First-principles data

crystal; symmetry; method; spectral reflectance R(λ) at 450 nm [%]; spectral reflectance R(λ) at 550 nm [%]; spectral reflectance R(λ) at 633 nm [%]; spectral reflectance R(λ) at 650 nm [%]
orthorhombic Bi₃YLa₂; Immm; r2SCAN+rVV10; 41; 39; 39; 38
orthorhombic InNi₃Ca₃; Cmcm; r2SCAN; 53; 55; 56; 57